Al2TaC2 (space group C2/m, #12), C2/m order; vdW-DF-cx (remark: doubtful: it includes the strain energy of another functional's geometry); heat of formation 0.00 eV atom⁻¹
MgCoSn2 (space group Cmcm); LDA; volume 18.5 Å³ per atom